Computed values

Calculations on DyPaS4 [No. 10] with r²SCAN+rVV10 yield an electron effective mass m* (in-plane) of 3.5 m_e, an electron DOS effective mass of 6.5 m_e, a Nc at 300 K of 4.1e+20 cm^-3, an energy distance from the lowest conduction band to the next of 0.01 eV, a mh of 1.0 m_e and an in-plane mh* of 0.87 m_e.

With r²SCAN+rVV10, we obtain for ZrGeTe3Se [No. 36] an electron effective mass m* (in-plane) of 0.39 m_e, an electron DOS effective mass of 0.89 m_e, a Nc at 300 K of 2.1e+19 cm^-3, an energy distance from the lowest conduction band to the next of 0.00 eV, a mh of 0.51 m_e and an in-plane mh* of 0.48 m_e.